{"formula": "surface reaction CH3OH(ads) + F(ads) → CH3O(ads) + HF(ads) on Mo(321)", "xc": "harmonic transition-state theory on RPBE//rev-vdW-DF2", "log10(kf/s⁻¹) at 200 °C, per site at unit coverages": 5.5, "log10(kf/s⁻¹) at 300 °C, per site at unit coverages": 6.7, "log10(kf/s⁻¹) at 400 °C, per site at unit coverages": 7.6, "log10 of the backward rate constant in site⁻¹ s⁻¹ at 300 °C and unit coverages": 9.0}
{"formula": "reaction chain-C6* → CCCCC* + C* on Ni-terminated δ-Ni2Si(100) (axes b < a < c)", "case": "chain-C6: a chain of bare carbon atoms", "xc": "harmonic transition-state theory on RPBE//rev-vdW-DF2", "remark": "the barrier may be too low, as DFT didn't follow the whole path", "log10 k_fwd (s⁻¹) at 200 °C": -5.7, "log10 k_fwd (s⁻¹) at 300 °C": -2.5, "log10 k_fwd (s⁻¹) at 400 °C": -0.2, "log10 of the backward rate constant in site⁻¹ s⁻¹ at 300 °C and unit coverages": 7.3}